Simulation summary

[r²SCAN+rVV10] Sr4SiAs4 [No. 218]: CBM effective mass = 1.10 m0
[r²SCAN] V4MoFe [P4/mmm]: average Bader charge of V = 0.41 e, average Bader charge of Mo = -0.74 e, average Bader charge of Fe = -0.89 e
[r²SCAN] Sr6Sc2Al4O15 [No. 5]: average Bader charge of Sr = 1.61 e, average Bader charge of Sc = 2.11 e, average Bader charge of Al = 2.54 e, average Bader charge of O = -1.60 e
[r²SCAN] CrMnSb2 [No. 164]: average volume of chromium atoms by Bader partitioning = 13.2 Å3, average volume of manganese atoms by Bader partitioning = 13.6 Å3, average volume of antimony atoms by Bader partitioning = 29.9 Å3
[r²SCAN] FePd12Pt3 [No. 123]: V/N = 14.9 Å3/atom
[r²SCAN] ScPtIn [No. 189]: Fermi-level DOS projected onto Sc 3d orbitals (per eV per Sc atom) = 1.04, Fermi-level DOS projected onto Pt 5d orbitals (per eV per Pt atom) = 0.22, Fermi-level DOS projected onto In 5s orbitals (per eV per In atom) = 0.024, Fermi-level DOS projected onto In 5p orbitals (per eV per In atom) = 0.71
[r²SCAN] Ir3ZnIn2 [P4/mmm]: Im ε_inter at ħω = 0.5 eV = 33, Im ε_inter at ħω = 0.75 eV = 23, Im ε_inter at ħω = 1 eV = 22, Im ε_inter at ħω = 1.25 eV = 22, Im ε_inter at ħω = 1.5 eV = 21, Im ε_inter at ħω = 2 eV = 19
[r²SCAN] VNi7 [No. 225]: bare plasma frequency ωpl = 3.44 eV, RMS Fermi velocity = 2.38 ×10⁵ m/s, resistivity–mean free path product (ρλ) = 11.7 ×10⁻¹⁶ Ω m², transport spin polarisation = -8 %
[r²SCAN+rVV10] YZnInSe3 [No. 63]: B0 = 32 GPa
[r²SCAN] CaMg3Pd2 [No. 191]: net spin moment = 0.07 Bohr magnetons per atom
[r²SCAN] L21 Fe2TaGa: D(EF) = 0.40 per eV per atom
[r²SCAN+U] Zr3VF15 [No. 167]: average volume of zirconium atoms by Bader partitioning = 9.2 Å3, average volume of vanadium atoms by Bader partitioning = 7.9 Å3, average volume of fluorine atoms by Bader partitioning = 12.8 Å3
[r²SCAN] B19 ZrPd: ρλ product along the least favorable axis = 10.8 ×10⁻¹⁶ Ω m²
[r²SCAN] TaV4Al3 [No. 47]: distance between the nearest vanadium and aluminum atoms = 2.68 Å, distance between nearest aluminum atoms = 2.69 Å, distance between the nearest tantalum and aluminum atoms = 2.69 Å, distance between nearest vanadium atoms = 2.69 Å
[r²SCAN] Sr3Mg2Au3Sn [No. 38]: bare plasma frequency ωpl = 3.11 eV, RMS Fermi velocity = 4.15 ×10⁵ m/s, resistivity–mean free path product (ρλ) = 23.4 ×10⁻¹⁶ Ω m², smallest intraband plasma frequency = 2.05 eV, highest plasma frequency ωp in any direction = 3.93 eV, resistivity × MFP along the best axis = 14.9 ×10⁻¹⁶ Ω m²
[r²SCAN+rVV10] Rb2GeOTeSe [No. 12]: main component Vzz of the EFG tensor at Ge = 8.46 ×10²¹ V/m², EFG asymmetry parameter η at the Ge site = 0.17, absolute value of the nuclear quadrupole coupling constant of germanium = 40.1 MHz, position of the highest-frequency peak in the germanium NQR spectrum = 6.66 MHz, main component Vzz of the EFG tensor at O = -9.72 ×10²¹ V/m², EFG asymmetry parameter η at the O site = 0.81